Compound & System & Method & Remark & Result \\
\hline
an isolated pair of neutral Cr and Zn atoms & lowest electronic state found & scalar-relativistic r2SCAN & - & highest occupied molecular orbital energy at a separation of 2 Å -3.99 eV; highest occupied molecular orbital energy at a separation of 2.2 Å -4.08 eV; highest occupied molecular orbital energy at a separation of 2.4 Å -4.14 eV \\
one Cu atom on free-standing monolayer 1H-MoS$_{2}$ with one S vacancy in the top face, under 4% biaxial tensile strain & as adsorbed, bottom-side approach & r2SCAN+rVV10 & this method missed its lab check & z − z$_{mid}$, with z$_{mid}$ the mid-plane of the sheet -2.60 angstrom \\
the gas-phase reaction PHCl2 → PCl2 + H & - & PBE0-D3(BJ) & - & P-H bond distance to the departing ligand in the reactant complex 1.421 angstrom; summed Wiberg-Mayer bond order to the departing ligand 0.95; reciprocal of the compliance constant of the bond that breaks 324 N/m; Bader fragment charge of the leaving ligand before dissociation -0.50 e; unrelaxed electronic dissociation energy 307 kJ mol⁻¹ \\
2H-AlN & cerium atom occupying an aluminum lattice site (Ce$_\text{Al}$), in the q = +1 charge state & DFT-PBEsol & - & on-site spring constant k$_{min}$ of cerium in the most compliant direction 18.8 eV/Å²; Ce self-force constant in the principal direction of intermediate stiffness 20.8 eV/Å²; largest eigenvalue of the on-site force-constant matrix of Ce 20.8 eV/Å² \\
the reaction CH2C* → CH2* + C* on Si-terminated NiSi2(111) & - & RPBE//rev-vdW-DF2 & the surface itself rearranges; a much lower path may exist & activation energy from the adsorbed reactant 2.72 eV \\
reaction TiCpCl3* + SiCl3* → TiCpCl2* + SiCl4* on Si-terminated TiSi(210) (axes b < c < a) & - & harmonic transition-state theory on RPBE//rev-vdW-DF2 & - & log10(k$_{f}$/s⁻¹) at 200 °C, per site at unit coverages 1.3; log10(k$_{f}$/s⁻¹) at 300 °C, per site at unit coverages 3.3; log10(k$_{f}$/s⁻¹) at 400 °C, per site at unit coverages 4.6; lg(k$_{rev}$/s⁻¹) at 300 °C, site-normalised, unit coverages 9.2 \\
an isolated pair of neutral C and Ge atoms & lowest electronic state found, classical scattering by the repulsive part of the potential, by centre-of-mass energy & scalar-relativistic MP2 & not checked against measurements & cross section for momentum transfer at an energy of 100 eV 2.14 Å²; cross section for momentum transfer at an energy of 300 eV 1.18 Å²; cross section for momentum transfer at an energy of 1000 eV 0.558 Å²; cross section for momentum transfer at an energy of 3000 eV 0.234 Å² \\
amorphous In-Zn-O with In:Zn = 1:5 & Zn atom (bonded to 5 O; 2.77 Å from the defect) at interstitial H (charge -1; as H on metal; nearest metals Zn at 1.7 Å, Zn at 1.9 Å, In at 2.5 Å, Zn at 2.6 Å and Zn at 2.7 Å) & LAK on r2SCAN geometries & such values missed their lab check; a learned potential made the glass; usually not the lowest form at this charge & ⁶⁷Zn quadrupole coupling C_Q (eQV_zz/h) 10.2 MHz \\
surface reaction CH$_{3}$COH_ads → CH$_{3}$CO_ads + H_ads on single-crystal Rh(111) & - & optB88-vdW//rev-vdW-DF2 & the same calculation in rev-vdW-DF2 missed its lab check & activation energy from the adsorbed reactant 0.49 eV \\
decomposition of adsorbed CNH to adsorbed NH and adsorbed atomic carbon on Al-terminated Al$_{3}$Ta(110) & - & optB88-vdW//rev-vdW-DF2 & the same calculation in rev-vdW-DF2 missed its lab check & activation energy from the adsorbed reactant 0.71 eV \\
beta-Ga$_{2}$O$_{3}$ & carbon interstitial (C$_\text{i}$), total magnetic moment 1 μB for q = +1 and 0 μB for q = 0, metastable configuration at q = +1 & hybrid DFT (HSE06) & one charge is never the lowest (negative U); the host also self-traps holes; such values missed their lab check & photoluminescence linewidth at 0 K for recombination of a valence-band hole with the defect in charge state 0 0.56 eV \\
4H-SiC & mercury atom occupying a silicon lattice site (Hg$_\text{Si}$), at the h site of Si, total magnetic moment 1 μ_B for q = -1 and 0 μ_B for q = -2 & DD-r2SCAN & - & (-/2-) defect level above the top of the valence band 1.72 eV; (-/2-) defect level below the bottom of the conduction band 1.78 eV \\
gas-phase oxidative addition Rh(EtCp)(CO) + H2 → RhH2(EtCp)(CO) & - & ωB97M-V//ωB97X-D3(BJ) & this method missed its lab check on transition metals' reaction enthalpies & reaction enthalpy ΔH$_{r}$ (298 K) -151.4 kJ mol⁻¹; reaction free energy ΔG at 100 °C and 1 bar -103.5 kJ mol⁻¹; reaction free energy ΔG at 200 °C and 1 bar -90.2 kJ mol⁻¹; reaction free energy ΔG at 300 °C and 1 bar -76.6 kJ mol⁻¹; reaction free energy ΔG at 400 °C and 1 bar -63.0 kJ mol⁻¹ \\
regular Al-O bond near the a-Al$_{2}$O$_{3}$/a-InGaZn$_{4}$O$_{7}$ interface & 0.9 Å into the amorphous Al2O3 from interface 1, total charge 0, reaction: Al-O + H2 → Al-H + H-O & RPBE & one path at one site in one model; not checked against measurements & TS energy referenced to the separated reactants, neutral site and gas-phase H$_{2}$ 2.45 eV; ΔE$_{FS}$ vs. neutral site + H$_{2}$(g) 1.94 eV \\
a-GaF$_{3}$ & reaction Ga(hfac)3* → Ga vacancy + Ga(hfac)3(g) at a top Ga atom (originally bonded to 5 F), 1.39 nm^2 surface supercell & rev-vdW-DF2//r2SCAN+rVV10 & not checked against measurements; a state may be metastable; crowded by its periodic images; one site of one small amorphous model & E$_{des}$(etch product) 0.76 eV \\
isolated neutral As–Hf diatomic system & b = 0 trajectory on the lowest electronic state found, as a function of relative translational energy & scalar-relativistic r2SCAN & not checked against measurements; lacks spin-orbit coupling, which matters here & distance of closest approach r$_{0}$ at E = 1 eV 1.831 angstrom; distance of closest approach r$_{0}$ at E = 3 eV 1.764 angstrom; distance of closest approach r$_{0}$ at E = 10 eV 1.616 angstrom; distance of closest approach r$_{0}$ at E = 30 eV 1.403 angstrom; distance of closest approach r$_{0}$ at E = 100 eV 1.132 angstrom \\